When the gas-phase reaction NbF5 → NbF4 + F is calculated with r2SCAN+rVV10//PBE0-D3(BJ) (remark: not checked against measurements), the heat of reaction, ΔH, at 298 K is 541.0 kJ mol⁻¹.

We ran optB88-vdW//PBE0-D3(BJ) on the gas-phase reaction CH3NHCH2CH2N(CH3)CH3 → CH3NHCH2CH2NCH3 + CH3 (remark: not checked against measurements) and found that its heat of reaction, ΔH, at 298 K is 299.5 kJ mol⁻¹.

When the gas-phase reaction Si(tBu)4 → SiH(tBu)3 + Me2C=CH2 is calculated with PBE0-D3(BJ) (remark: not checked against measurements), the ΔrH(298 K) is 57.1 kJ mol⁻¹ and the entropy of reaction at 298 K and 1 bar is 227 J/(mol K).

When the gas-phase reaction In(NMe2)3 + H2O → In(NMe2)2(OH) + HNMe2 is calculated with PBE0-D3(BJ) (remark: not checked against measurements), the ΔrH(298 K) is -25.6 kJ mol⁻¹ and the entropy of reaction at 298 K and 1 bar is 39 J/(mol K).